- HfWN2 (P-6, #174), under biaxial strain of +0.75% in the (0001) plane: PET-MAD-S 1.6 (machine-learned potential) strain-induced change in total energy 2.179 meV per atom, average in-plane normal stress (+ tensile, − compressive) 4.123 GPa